Calculated properties

According to HSE06-D3//r2SCAN+rVV10, NH3 adsorbed on α-quartz SiO2(10-10) with 7.6 vicinal silanols per nm² (undissociated, 0.76 molecules/nm²) (remark: the same calculation in r2SCAN+rVV10 missed its lab check) has an adsorption energy (negative if bound) of -0.73 eV.
At the HSE06-D3//r2SCAN+rVV10 level, InCl3 at the mono-H-terminated Si(111) surface, one H per topmost Si (undissociated, 0.87 molecules/nm²) (remark: not checked against measurements; counts from the monomer, though the vapour can be largely dimers) shows an adsorption energy (negative if bound) of -0.80 eV.